- RuRh2Pd [R-3m, #166], (11-20) face, 9.4 Å thick layer: vdW-DF3-opt2 density of states within about 0.2 eV of the Fermi level 1.395 states/eV per atom